First-principles data

Ga2Al2PSb3 [P-4m2]
functional: PBEsol
lowest optical phonon frequency at Γ (imaginary shown as negative): 50.63 cm⁻¹

potassium zinc phosphide KZnP [#194], +2% biaxial strain in (0001), no Poisson relaxation
functional: r2SCAN
lowest optical phonon frequency at Γ (imaginary shown as negative): 58.69 cm⁻¹